Simulation summary

V2N (P-31m), Ta hopping between interstitial positions; optB86b-vdW on r2SCAN geometries (remark: not checked against measurements); energy of the true interstitial above the lowest form, where it takes a host atom's site: 1.01 eV
Ta5N6 (P6_3/mcm), Zr hopping between interstitial positions; RPBE on r2SCAN geometries (remark: not checked against measurements); energy of the true interstitial above the lowest form, where it takes a host atom's site: 0.10 eV